Simulation summary

With DFT (PBEsol), we obtain for the (100) face of CoCuNi2 in I4/mmm, tetragonal (3.5 Å thin film) a mean nearest-neighbour distance of 2.353 Å, a film thickness t from the outermost nuclear positions of 2.288 Å and a minimum nearest-neighbour distance of 2.335 Å. With PET-OMAD-S (machine-learned potential), we obtain for a neutral Al-on-Ag antisite in LaAg2Al3 in P6/mmm (36-atom cell, from the pure elements) an energy of formation of 0.5 eV.